Calculated properties

| Crystal | Space group | Functional | a [Å] | c [Å] | Density [g cm⁻³] | ⟨dNN⟩ [Å] | Average layer-to-layer distance [Å] |
|---|---|---|---|---|---|---|---|
| Fe2PBr | P4mm | rev-vdW-DF2 | 3.489 | 5.805 | 5.230 | 2.342 | 5.805 |